We ran r2SCAN+rVV10 on V3GeC (Cmcm) and found that its ΔEf is -0.6 eV/atom.

We ran r2SCAN on HfS (P4/nmm) and found that its ΔEf is -1.5 eV/atom.